Pb5S4Te in R-3m; SOGGA (remark: doubtful: it includes the strain energy of another functional's geometry); formation enthalpy -0.47 eV/atom